First-principles data

Hartree-Fock+SOC gives trigonal KIrO2 (P-3m1, no. 164) a polycrystalline shear modulus in the Voigt-Reuss-Hill approximation of 61.71 GPa, a VRH Young's modulus of 159.9 GPa, a C11 of 293.8 GPa, a C12 of 93.82 GPa and a C13 of 38.00 GPa.
PET-OMat-S (machine-learned potential) predicts that Cd4S2SeTe (R3m) has a polycrystalline shear modulus in the Voigt-Reuss-Hill approximation of 25.75 GPa, a VRH Young's modulus of 67.58 GPa, a C11 of 91.49 GPa, a C12 of 43.48 GPa, a C13 of 43.77 GPa and a C33 of 95.42 GPa.
Stillinger-Weber (force field) gives CdHgZn2Te4 (Amm2) (Cm order with 46% unlike pairs) a polycrystalline shear modulus in the Voigt-Reuss-Hill approximation of 19.15 GPa, a VRH Young's modulus of 50.80 GPa, a max. Γ phonon freq. (computed cell) of 266.0 1/cm, an energy per atom referenced to the Pm-ordered phase with 46% unlike pairs of 2.878 meV per atom, a Hill-averaged Poisson ratio of 0.327 and a polycrystalline longitudinal sound velocity of 3.409 km/s.
PET-OMat-S (machine-learned potential) predicts that Ni3Pt2Ga (Cmmm) has a polycrystalline shear modulus in the Voigt-Reuss-Hill approximation of 70.54 GPa, a VRH Young's modulus of 189.3 GPa, a Hill-averaged Poisson ratio of 0.342, a polycrystalline longitudinal sound velocity of 4.652 km/s, a polycrystalline shear wave velocity of 2.279 km/s and a Debye temperature from elastic wave velocities of 324.4 K.
PET-OMat-S (machine-learned potential) predicts that monoclinic Ti4Ir2Si3Ge (Cm, no. 8) has a polycrystalline shear modulus in the Voigt-Reuss-Hill approximation of 98.47 GPa, a VRH Young's modulus of 247.5 GPa, a max. Γ phonon freq. (computed cell) of 471.2 1/cm, an energy per atom referenced to the Amm2 atomic arrangement of -0.275 meV per atom, a Hill-averaged Poisson ratio of 0.257 and a polycrystalline longitudinal sound velocity of 6.096 km/s.
EAM (force field) gives orthorhombic Mo4Cu3 (Fmmm, no. 69) (remark: doubtful: it relaxed to a cell whose proportions differ from the given one's by over 8%) a polycrystalline shear modulus in the Voigt-Reuss-Hill approximation of 74.33 GPa, a VRH Young's modulus of 191.5 GPa, a Hill-averaged Poisson ratio of 0.288, a polycrystalline longitudinal sound velocity of 5.212 km/s, a polycrystalline shear wave velocity of 2.843 km/s and a Debye temperature from elastic wave velocities of 384.4 K.
PET-OMat-S (machine-learned potential) gives InTaO4 (Cmcm) a polycrystalline shear modulus in the Voigt-Reuss-Hill approximation of 36.06 GPa, a VRH Young's modulus of 92.08 GPa, a Hill-averaged Poisson ratio of 0.277, a polycrystalline longitudinal sound velocity of 4.263 km/s, a polycrystalline shear wave velocity of 2.369 km/s and a Debye temperature from elastic wave velocities of 315.1 K.
MACE-MPA-0 (machine-learned potential) gives hexagonal ZrNi6Ge6 (P6/mmm, no. 191) a polycrystalline shear modulus in the Voigt-Reuss-Hill approximation of 69.58 GPa, a VRH Young's modulus of 180.6 GPa, a C11 of 234.8 GPa, a C12 of 101.3 GPa, a C13 of 86.67 GPa and a C33 of 333.0 GPa.